Ag$_3$VSe$_3$S in #160, interstitial Se ($\mathrm{Se_{i}}$) | HSE06 (remark: further charges may be stable) | trap level E$_t$ − E$_v$ (−1/0) 0.50 eV | trap depth E$_c$ − E$_t$ (−1/0) 1.05 eV
MgCdSi$_2$P$_4$ (101) surface in #82, a half-occupied layer of P termination above Cd, from the bulk band edges | r²SCAN | electron affinity 3.6 eV
sodium lutetium sulfide (NaLuS$_2$) in #166, interstitial Lu ($\mathrm{Lu_{i}}$) | r²SCAN with HSE06 band edges (remark: further charges may be stable) | no. of unpaired e⁻ (charge +3) 0.00 | no. of unpaired e⁻ (charge +2) 1 | no. of unpaired e⁻ (charge +1) 0.00
In$_{0.9}$Y$_{0.1}$TaO$_4$ in #13, random substitutional alloy | HSE06 | calculated E$_g$ (with SOC) 5.32 eV | calculated minimum vertical gap between the valence and conduction bands 5.61 eV